Simulation summary

Formula, System, Theory, Remark, Result
α-cristobalite SiO2(101) with 4.9 F per nm², "etch step (*O)3SiF + Cl(g) → (*O)2SiClF + *O• (Cl• breaking the Si-O back bond, from the Si side), 1.63 nm² cell", transition-state theory on HSE06-D3(BJ)//r2SCAN+rVV10, this method missed its lab check on barriers; a lower path may exist; semilocal DFT tends to lower or remove radicals' barriers, log10 of the rate constant in s⁻¹ for passage from the adsorbed state through the TS at 25 °C -13.4
clean mixed-dimer InP(001)-(2×4) surface, "reaction PH2C(CH3)3(g) → PHC(CH3)3* + H* (dissociative adsorption; PHC(CH3)3 goes to the In atom and H to the P atom) at the two atoms of one dimer (bare In and bare P), 2.77 nm² simulation cell", transition-state theory on rev-vdW-DF2//r2SCAN+rVV10, r2SCAN+rVV10 missed its lab check on barriers, common logarithm of the rate constant in s⁻¹ for the adsorbed reactant to cross the barrier at 400 °C 5.2; common logarithm of the rate constant in s⁻¹ for the adsorbed reactant to cross the barrier at 550 °C 6.6; common logarithm of the rate constant in s⁻¹ for the adsorbed reactant to cross the barrier at 700 °C 7.6
Cl-terminated Si(001)-2×1 (except at the reaction site), "reaction CH3* + H* → CH4(g) (recombinative desorption) at the two atoms of one dimer (Si-CH3 and Si-H), computational cell spanning 2.36 nm^2", transition-state theory on rev-vdW-DF2//r2SCAN+rVV10, r2SCAN+rVV10 missed its lab check on barriers; the reference surface relaxed to a lower form, base-10 logarithm of the rate constant in s⁻¹ for crossing the activation barrier at 400 °C -5.5; base-10 logarithm of the rate constant in s⁻¹ for crossing the activation barrier at 600 °C -1.0; base-10 logarithm of the rate constant in s⁻¹ for crossing the activation barrier at 800 °C 1.8; base-10 logarithm of the rate constant in s⁻¹ for crossing the activation barrier at 1000 °C 3.7
Ta(110) with 3.3 F per nm² on its terrace, "etch step *TaOF2 + *F → TaOF3(g) (the Ta is an adatom, and takes F from the terrace), 1.23 nm² cell", transition-state theory on RPBE//r2SCAN+rVV10, not checked against measurements; its electronic state is in doubt; the products lie above the transition state, log10 of the barrier-crossing rate constant in s⁻¹ at 25 °C 1.2; log10 of the barrier-crossing rate constant in s⁻¹ at 250 °C 6.3; log10 of the barrier-crossing rate constant in s⁻¹ at 600 °C 9.0
"hydroxylated α-Al2O3(0001), with 5.1 terminal OH and 5.1 bridging OH per nm²", "reaction O-H* + SiMe3(NMe2) → O-SiMe3* + HNMe2 (first ligand exchange), 1.37 nm² cell", transition-state theory on ωB97M-V//r2SCAN+rVV10, r2SCAN+rVV10 missed its lab check on barriers, common logarithm of the rate constant in s⁻¹ for the adsorbed reactant to cross the barrier at 100 °C 2.5; common logarithm of the rate constant in s⁻¹ for the adsorbed reactant to cross the barrier at 200 °C 4.6; common logarithm of the rate constant in s⁻¹ for the adsorbed reactant to cross the barrier at 300 °C 6.0; common logarithm of the rate constant in s⁻¹ for the adsorbed reactant to cross the barrier at 400 °C 7.0
"beta-Si3N4 (0001) surface, 6.0 NH2/nm² + 6.0 NH/nm²", "reaction N-W(NtBu)2(NMe2)* + NH3 → N-W(NtBu)2(NH2)* + HNMe2 (co-reactant's ligand exchange; following N-H* + W(NtBu)2(NMe2)2 → N-W(NtBu)2(NMe2)* + HNMe2; the grafted W is bonded to one NH of the surface), 1.50 nm² simulation cell", transition-state theory on r2SCAN+rVV10, this method missed its lab check on barriers, common logarithm of the rate constant in s⁻¹ for the adsorbed reactant to cross the barrier at 300 °C 4.3; common logarithm of the rate constant in s⁻¹ for the adsorbed reactant to cross the barrier at 400 °C 5.6
amorphous InGaZnO4 with an areal OH density of 6.9 groups/nm², "reaction O-H* + O-WF5* → (O)2WF4* + HF (later ligand exchange; following O-H* + WF6 → O-WF5* + HF; the grafted W is bonded to one O and one OH of the surface), 1.16 nm² simulation cell", transition-state theory on ωB97M-V//r2SCAN+rVV10, r2SCAN+rVV10 missed its lab check on barriers; one patch of a glass that a learned potential made, "log₁₀ of the first-order rate constant for barrier crossing at 100 °C, in s⁻¹ 0.8; log₁₀ of the first-order rate constant for barrier crossing at 200 °C, in s⁻¹ 3.4; log₁₀ of the first-order rate constant for barrier crossing at 300 °C, in s⁻¹ 5.1; log₁₀ of the first-order rate constant for barrier crossing at 400 °C, in s⁻¹ 6.3"
"AlN (11-20) surface, otherwise clean", "reaction H* + H* → H2(g) (recombinative desorption) at two bonded surface atoms (Al-H and N-H), 1.07 nm² simulation cell", transition-state theory on RPBE//r2SCAN+rVV10, r2SCAN+rVV10 missed its lab check on barriers, "log₁₀ of the first-order rate constant for barrier crossing at 1100 °C, in s⁻¹ 7.9; log₁₀ of the first-order rate constant for barrier crossing at 1350 °C, in s⁻¹ 8.7; log₁₀ of the first-order rate constant for barrier crossing at 1600 °C, in s⁻¹ 9.3"
clean InN(10-10), "reaction NH3(g) → NH2* + H* (dissociative adsorption; NH2 goes to the In atom and H to the N atom) at two bonded surface atoms (bare In and bare N), 1.61 nm² cell", transition-state theory on HSE06-D3(BJ)//r2SCAN+rVV10, r2SCAN+rVV10 missed its lab check on barriers, common logarithm of the rate constant in s⁻¹ for the adsorbed reactant to cross the barrier at 400 °C 8.3; common logarithm of the rate constant in s⁻¹ for the adsorbed reactant to cross the barrier at 550 °C 9.2; common logarithm of the rate constant in s⁻¹ for the adsorbed reactant to cross the barrier at 700 °C 9.9
otherwise clean Si(001)-2×1, "reaction H* + H* → H2(g) (recombinative desorption) at the two atoms of one dimer (Ge-H and Ge-H), 2.36 nm² cell", transition-state theory on HSE06-D3(BJ)//r2SCAN+rVV10, r2SCAN+rVV10 missed its lab check on barriers; a higher saddle may lie on the way; other bonds change too; the surface rearranged as it relaxed, "log₁₀ of the first-order rate constant for barrier crossing at 400 °C, in s⁻¹ -1.0; log₁₀ of the first-order rate constant for barrier crossing at 600 °C, in s⁻¹ 2.4; log₁₀ of the first-order rate constant for barrier crossing at 800 °C, in s⁻¹ 4.5; log₁₀ of the first-order rate constant for barrier crossing at 1000 °C, in s⁻¹ 6.0"
GaN(0001)-(2×2) with N_ad atoms on an otherwise H-covered surface, "reaction NH2* + H* → NH3(g) (recombinative desorption) at an adatom and the nearest rest atom (N-H and Ga-NH2), 1.05 nm² simulation cell", transition-state theory on ωB97M-V//r2SCAN+rVV10, r2SCAN+rVV10 missed its lab check on barriers; the products lie above the transition state, "log₁₀ of the first-order rate constant for barrier crossing at 700 °C, in s⁻¹ 2.0; log₁₀ of the first-order rate constant for barrier crossing at 900 °C, in s⁻¹ 3.8; log₁₀ of the first-order rate constant for barrier crossing at 1100 °C, in s⁻¹ 5.0"
"Si(001)-(2×1):H surface, apart from the reacting sites", "reaction SiHCl3(g) → SiHCl2* + Cl* (dissociative adsorption; SiHCl2 goes to the Sn atom and Cl to the Si atom) at the two atoms of one dimer (bare Si and bare Sn), 2.36 nm² simulation cell", transition-state theory on rev-vdW-DF2//r2SCAN+rVV10, r2SCAN+rVV10 missed its lab check on barriers, common logarithm of the rate constant in s⁻¹ for the adsorbed reactant to cross the barrier at 800 °C 9.4; common logarithm of the rate constant in s⁻¹ for the adsorbed reactant to cross the barrier at 1000 °C 9.8
clean bixbyite In2O3(111), "ligand transfer O* + TiF4 → O-TiF3* + F*, which hands F to a top In atom (originally bonded to 5 O), in-plane supercell area: 1.78 nm2", transition-state theory on r2SCAN+rVV10, not checked against measurements; a higher saddle may lie on the way; the ligand ends on another atom, "lg(k/s⁻¹) at 150 °C, reactant already adsorbed 7.8; lg(k/s⁻¹) at 250 °C, reactant already adsorbed 9.0; lg(k/s⁻¹) at 350 °C, reactant already adsorbed 9.8"
"Si(001) 2×1 surface, H-terminated away from the reaction site, with one C atom in the nearest top-layer site of the same kind not bonded to the reaction site", "reaction Cl* + H* → HCl(g) (recombinative desorption) at the two atoms of one dimer (Si-Cl and Si-H), 2.36 nm² simulation cell", transition-state theory on r2SCAN+rVV10, this method missed its lab check on barriers; the products lie above the transition state; the saddle may be that of another motion, "log₁₀ of the first-order rate constant for barrier crossing at 400 °C, in s⁻¹ -6.9; log₁₀ of the first-order rate constant for barrier crossing at 600 °C, in s⁻¹ -2.1; log₁₀ of the first-order rate constant for barrier crossing at 800 °C, in s⁻¹ 0.9; log₁₀ of the first-order rate constant for barrier crossing at 1000 °C, in s⁻¹ 2.9"
clean Cu2O(111) surface, "ligand transfer O* + NbF5 → O-NbF4* + F*, which hands F to a top Cu atom (originally bonded to 1 O), in-plane supercell area: 1.24 nm2", transition-state theory on rev-vdW-DF2//r2SCAN+rVV10, not checked against measurements; a higher saddle may lie on the way; a ligand has nearly transferred in the adsorbed state; a lower path may exist; a spin crossing wasn't calculated; a surface atom is also pulled from its site; an electron probably moves on adsorption; its electronic state is in doubt; much of the barrier may be the way back from a partly reacted state; other bonds change too; the surface has already gained unpaired spins, "lg(k/s⁻¹) at 150 °C, reactant already adsorbed 4.9; lg(k/s⁻¹) at 250 °C, reactant already adsorbed 6.6; lg(k/s⁻¹) at 350 °C, reactant already adsorbed 7.8"
hydroxylated monoclinic ZrO2(-111) with 4.5 bridging OH/nm², "reaction O-H* + O-HfCl3* → (O)2HfCl2* + HCl (later ligand exchange; following O-H* + HfCl4 → O-HfCl3* + HCl; the grafted Hf is bonded to two O and one OH of the surface), 1.33 nm² simulation cell", transition-state theory on r2SCAN+rVV10, this method missed its lab check on barriers; the products lie above the transition state; the saddle may be that of another motion, "log₁₀ of the first-order rate constant for barrier crossing at 100 °C, in s⁻¹ -7.2; log₁₀ of the first-order rate constant for barrier crossing at 200 °C, in s⁻¹ -2.8; log₁₀ of the first-order rate constant for barrier crossing at 300 °C, in s⁻¹ 0.1; log₁₀ of the first-order rate constant for barrier crossing at 400 °C, in s⁻¹ 2.1"
Cl-covered Mo(110) (3.6 Cl atoms per nm² on the terrace), "etch step *MoOCl2 + *Cl → MoOCl3(g) (the Mo is an adatom, and takes Cl from the terrace), in-plane supercell area: 1.12 nm2", transition-state theory on r2SCAN+rVV10, not checked against measurements; a higher saddle may lie on the way; the products lie above the transition state; the saddle may be that of another motion, log10 of the barrier-crossing rate constant in s⁻¹ at 25 °C -0.3; log10 of the barrier-crossing rate constant in s⁻¹ at 250 °C 5.0; log10 of the barrier-crossing rate constant in s⁻¹ at 600 °C 7.9
"amorphous Si2N2O with 1.7 NH2, 3.4 OH and 3.4 NH per nm²", "reaction NH2* + H2O2 → OOH* + NH3 (surface group's replacement), 1.18 nm² simulation cell", transition-state theory on ωB97M-V//r2SCAN+rVV10, not checked against measurements; its edge-sharing tetrahedra may be unusually reactive; one patch of a glass that a learned potential made, common logarithm of the rate constant in s⁻¹ for the adsorbed reactant to cross the barrier at 300 °C 4.8; common logarithm of the rate constant in s⁻¹ for the adsorbed reactant to cross the barrier at 400 °C 5.7
H-Ge(110) surface with each top Ge atom singly terminated, "etch step (*Ge)(*GeH)2GeH + H2O(g) + NH3(g) → (*Ge)(*GeH)2Ge(OH) + H2(g) + NH3(g) (H2O replacing H, with NH3 as the proton's relay), lateral cell size: 1.36 nm²", transition-state theory on r2SCAN+rVV10, this method missed its lab check on barriers, log10 of the rate constant in s⁻¹ for passage from the adsorbed state through the TS at 25 °C -13.1; log10 of the rate constant in s⁻¹ for passage from the adsorbed state through the TS at 250 °C -3.3; log10 of the rate constant in s⁻¹ for passage from the adsorbed state through the TS at 600 °C 1.8